{"compound": "LaYAl2O6", "space_group": "I-42m, #121", "method": "AM05", "remark": "doubtful", "reciprocal of the direction-averaged inverse hole effective mass [m₀]": 1.108}